Simulation summary

PET-OMat-S (machine-learned potential) run on ordered Cd₀.₂₅Hg₀.₇₅Te₀.₂₅Se₀.₇₅ (space group Cm) finished: ΔHf = -0.28 eV atom⁻¹
PBEsol run on Pt4GeSi (space group P4/mmm) finished: ΔHf = -0.58 eV atom⁻¹
r2SCAN run on BaHCl₂ (space group P2/m) finished: ΔHf = -2.21 eV atom⁻¹
PET-OMat-S (machine-learned potential) run on LaSc2Ni (space group P4/mmm) finished: ΔHf = -0.18 eV atom⁻¹
r2SCAN run on Al₃N₂P (space group I-4m2) finished: ΔHf = -1.06 eV atom⁻¹
WC run on Sn3NO4F3 (space group R3) finished: ΔHf = -1.38 eV atom⁻¹
PBEsol run on ordered HfTa₀.₅Nb₀.₅C₂ (space group P2/m) finished: ΔHf = -0.86 eV atom⁻¹
r2SCAN run on AlPt₂Y (space group R-3m) finished: ΔHf = -1.21 eV atom⁻¹
HSE06 run on NbAlSn₂O₆ (space group Pmm2) finished: ΔHf = -2.15 eV atom⁻¹
HSE06 run on Ir₃CoTa₂ (space group R-3m) finished: ΔHf = -0.22 eV atom⁻¹
SCAN run on NbTaAsN (space group Pmm2) (remark: doubtful: it includes the strain energy of another functional's geometry) finished: ΔHf = -0.65 eV atom⁻¹
LDA run on ordered Zn₀.₂₅Cd₀.₂₅Hg₀.₅Se₀.₂₅Te₀.₇₅ (space group Pmm2) finished: ΔHf = -0.27 eV atom⁻¹
r2SCAN run on AlHfSi (space group Fdd2) finished: ΔHf = -0.32 eV atom⁻¹
LDA run on ordered PtSi₀.₇₅Ge₀.₂₅ (space group Pm) (remark: doubtful: it includes the strain energy of another functional's geometry) finished: ΔHf = -0.65 eV atom⁻¹
PBEsol run on VW₂TaP₄ (space group C2) finished: ΔHf = -0.75 eV atom⁻¹
r²SCAN+SOC run on CuTaMg₂ (space group I4/mmm) finished: ΔHf = 0.29 eV atom⁻¹
PBEsol run on Co₂RuSi₃ (space group P4/mmm) finished: ΔHf = -0.58 eV atom⁻¹
rVV10 run on HgSnSeTe (space group P-6m2) finished: ΔHf = -0.07 eV atom⁻¹
BLYP run on Co₂BaC₂ (space group I4/mmm) finished: ΔHf = -0.09 eV atom⁻¹
PBEsol run on MgLiKO₂ (space group C2/m) finished: ΔHf = -1.97 eV atom⁻¹
r2SCAN run on TaNbWCu3 (space group Pm) finished: ΔHf = 0.19 eV atom⁻¹
HSE06 run on Ga₃CuSb₂Se₂ (space group P-4m2) finished: ΔHf = -0.39 eV atom⁻¹
PBEsol run on SnAu₄Y (space group P6/mmm) finished: ΔHf = -0.47 eV atom⁻¹
mBEEF run on PdLiKCl₆ (space group P312) finished: ΔHf = -1.29 eV atom⁻¹
r2SCAN run on δ-Al₃Pd₂ (space group P-3m1) finished: ΔHf = -0.81 eV atom⁻¹
PBEsol run on V₂NbTaC₃ (space group R3m) finished: ΔHf = -0.51 eV atom⁻¹
r2SCAN run on In4P3As (space group P3m1) finished: ΔHf = -0.37 eV atom⁻¹
r²SCAN+SOC run on AuBaSi₃ (space group I4mm) finished: ΔHf = -0.40 eV atom⁻¹
RPA@r²SCAN run on WZn₂MgO₆ (space group R3) (remark: doubtful: it includes the strain energy of another functional's geometry) finished: ΔHf = -2.18 eV atom⁻¹
WC run on Sn₃Si₂C₃ (space group Fmm2) (remark: doubtful: it includes the strain energy of another functional's geometry) finished: ΔHf = 0.63 eV atom⁻¹
SevenNet-l3i5 (machine-learned potential) run on Au₂V₃ (space group I4/mmm) (remark: doubtful: it relaxed to a cell whose proportions differ from the given one's by over 8%) finished: ΔHf = -0.09 eV atom⁻¹
SOGGA11 run on VWNb₂C₄ (space group Cm) finished: ΔHf = -0.36 eV atom⁻¹